First-principles data

Compound & Space group & Theory & Result \\
\hline
Sr6Bi2PS & P2_1/c, monoclinic & r²SCAN+rVV10 & NN Sr–P separation 2.92 Å; NN Sr–S separation 2.94 Å; NN Sr–Bi separation 3.37 Å \\
CsTl2RhF6 & P2_1/c, monoclinic & DFT (r2SCAN) & E_above_hull 29 meV per atom; cohesion energy 3.70 eV atom⁻¹; density 6.31 g/cc; ΔHf (incl. SOC) -2.111 eV atom⁻¹ \\
Rb2TiBr5Cl & I4mm & r²SCAN+rVV10 & Rb 4p orbital occupancy per atom 6.0; occupied Rb 4p band centre relative to the VBM -9.38 eV; Ti 3d orbital occupancy per atom 2.5; Br 4p orbital occupancy per atom 5.5; occupied Br 4p band centre relative to the VBM -1.60 eV; Cl 3p orbital occupancy per atom 5.5 \\
Cs2La2HfS6 & C2/m, monoclinic & r²SCAN+rVV10 & average Bader charge of Cs 0.82 e; average Bader charge of La 1.92 e; average Bader charge of Hf 2.28 e; average Bader charge of S -1.29 e \\
LiCaGdSe3 & C2/m, monoclinic & hybrid DFT (HSE06) & computed energy gap 1.95 eV \\
YMg3Ni2 & C2/m & DFT (r2SCAN) & spectral reflectance R(λ) at 450 nm 55 %; spectral reflectance R(λ) at 550 nm 57 %; spectral reflectance R(λ) at 633 nm 61 %; spectral reflectance R(λ) at 650 nm 61 % \\
BaSrMn2O5 & P4/mmm & r²SCAN+U & NN Mn–O separation 1.95 Å; NN Sr–O separation 2.57 Å; NN Ba–O separation 2.73 Å \\
Sc5ZrIn4 & Pmmm, orthorhombic & DFT (r2SCAN) & cell volume per atom 22.6 A^3/atom \\